hcp-Ru(0001)/fcc-Rh(111) heterointerface, the lowest in energy of 3 small samples, listed from the bottom up, strained by up to 0.3%, close-packed rows parallel, with about 50% of the atoms exchanged at random between the two interfacial planes / DFT (r2SCAN) (remark: the mixing is imposed, and needn't be stable) / shortest Ru-Rh distance (between the lower Ru and the upper Rh) 2.63 Å